First-principles data

PET-OMAD-S (machine-learned potential) predicts that ordered In₀.₂Ga₀.₄Al₀.₄As (No. 8) ((001) in-plane biaxial strain of +1%) has an atomic volume of 24.1 Å3/atom.